Compound	Symmetry	Method	Density of states within about 0.4 eV of the Fermi level [states/eV per atom]	Spin polarisation near the Fermi level [%]	Largest spin moment on one atom [μB]
KSmTe2	No. 166	PBEsol	2.037	89.06	5.282